Cd5Se4Te in Immm
functional: PET-OMat-S (machine-learned potential)
lowest optical phonon at the zone centre (negative if imaginary): -41.40 cm⁻¹

potassium hexafluoroplatinate(IV) in P-3m1
functional: DFT-PBEsol
remark: doubtful
hole mass (harmonic mean over directions): 4.472 m_e

Ta2W3Co4 in P-3m1, same cell size and shape as Ta2W3Mo4
functional: DFT-HSE06
theoretical band gap: 0.0 eV

Ta2CrFeRu2 in C2/m
functional: DFT-r2SCAN
remark: doubtful
volume: 15 Å³ per atom

Zr4Ir2Co in R-3m, +2% biaxial strain in the (0001) plane, other dimensions held
functional: DFT-r2SCAN
density of states within about 0.2 eV of the Fermi level: 0.523 states/eV per atom
spin polarisation near the Fermi level: 30.53 %
largest spin moment on one atom: 1.566 μB

AgCu2GaTe4 in I-42m
functional: MACE-MPA-0 (machine-learned potential)
energy of formation: -0.2 eV per atom

LaSc3As4Te4 in Pm
functional: M08-SO
remark: doubtful
theoretical band gap: 2.2 eV

Hf2NbS5Te in Cm
functional: r2SCAN+D3(BJ)
volume: 23 Å³ per atom

BaSr2CaS4 in Cmmm, biaxial ε∥ = -2%, (001) plane
functional: MS0
theoretical band gap: 2.8 eV

CoPt2Pd5 in I4/mmm, spins alternating (101) planes
functional: DFT-PBEsol
volume: 14 Å³ per atom

C7Cl5N in Pc
functional: HSE06+D3
remark: doubtful
mean electron mass: 3.20 electron masses

Pt9AuSn2 in P4/mmm, biaxial ε∥ = +3%, (001) plane
functional: DFT-PBEsol
density of states within about 0.4 eV of the Fermi level: 0.824 states/eV per atom
mean in-plane stress, positive in tension: 4.521 GPa

NbW3S3Se5 in P3m1
functional: OFR2
density of states within about 0.4 eV of the Fermi level: 0.230 states/eV per atom

SrCd2As2 in P-3m1
functional: HSE06@PBE
theoretical smallest direct gap: 0.790 eV

TiTaCo6 in Fm-3m
functional: DFT-r2SCAN
bulk modulus: 252 GPa

In4NPBi2 in P3m1
functional: DFT-r2SCAN
energy of formation: 0.1 eV per atom